DFT results

Compound & Symmetry & Functional & E$_{form}$ [eV/atom] \\
\hline
Ba$_{24}$AuZr$_5$O$_{36}$ & P-1 & r²SCAN0 & -2.95 \\